Calculated properties

the gas-phase dissociative ionization e⁻ + Ir(C5Me5)(CO)2 → Ir(C5Me5)(CO) + CO⁺ + 2 e⁻ was studied in PBE0-D3(BJ)//ωB97X-D3(BJ) (remark: not checked against measurements; a ground state's spin is unsure), where its thermochemical threshold energy at 0 K equals 17.00 eV.